{"formula": "wurtzite GaN", "sg": "P63mc", "case": "Ca on Ga's site next to Cd on Ga's site, charge -1, spin 1/2, about Cs symmetry, nucleus: Ga with 4 N at 1.90 to 1.96 Å, 3.55 Å from the atom with the most spin, mean of 2 alike", "xc": "hybrid DFT (HSE06)", "remark": "the isotropic part lacks core polarization", "Fermi contact term for ⁶⁹Ga [MHz]": -8.95, "axial hyperfine coupling constant b of ⁶⁹Ga (with A∥ = a + 2b) [MHz]": 0.36}
{"formula": "monoclinic Ga2O3", "case": "chlorine–lithium defect pair (Cl_O–Li_Ga), charge +1, spin 1, on the Ga site with 4 O at a mean 1.84 Å and the O site with 3 Ga at a mean 1.91 Å, about Cs symmetry, nucleus: Ga with 4 O at 1.82 to 1.89 Å, 1.89 Å from the atom with the most spin, mean of 2 alike", "xc": "hybrid DFT (HSE06)", "remark": "the isotropic part lacks core polarization", "Fermi contact term for ⁶⁹Ga [MHz]": -36.4, "axial hyperfine coupling constant b of ⁶⁹Ga (with A∥ = a + 2b) [MHz]": 0.62}